According to DFT-HSE06, Sr2MgCu3As4 (C222) has a DOS within ~0.4 eV of EF of 0.098 states/eV per atom.